DFT results

Task: estimate the DFT (r2SCAN) result for rhombohedral LiAuGe2Cl6 (space group R-3).
Answer: calculated least direct gap 3.77 eV

Task: estimate the DFT (r2SCAN) result for trigonal Li2LaScCd2BiSbAs2 (space group P3m1).
Answer: energy of formation -0.81 eV/atom

Task: estimate the Meep, on r²SCAN+D4 with the gap of HSE06 result for trigonal Cd2Al2Te5 (space group P-3m1).
Answer: wire-grid extinction ratio at 248 nm 31.4 dB and wire-grid transmittance at 248 nm 46 %

Q: What does optB86b-vdW give for hexagonal TaS2 (space group P63mc)?
A: The density is 6.97 g/cm³, the energy above competing phases is -3 meV/atom and the states at Fermi level is 0.81 per eV per atom.
Experiment gives TaS2 (phase not stated) a density of 6.86 g/cm³.